Computed values

[r2SCAN] Sc4AlN3 (P63/mmc, #194), wavelength: 450, thickness: 10: yellowness (b*) = 4, chroma in the L*a*b* color space = 5, solar absorptance of a flat surface = 54 %, light transmittance τv of a layer of thickness 10 nm under daylight illumination = 52 %, width of the hyperbolic energy window = 0.35 eV, polarization contrast in reflectance at 450 nm = 0 points